DFT results

- tetragonal PdCo3Fe4 [I4_1/amd, No. 141], (110) facet, 6.1 Å thick film: DFT (r2SCAN) E_vac − E_F 4.9 eV
- tetragonal AgCaSr [I4mm, No. 107], (100) facet, 9.5 Å thick film: r²SCAN+rVV10 E_vac − E_F 3.1 eV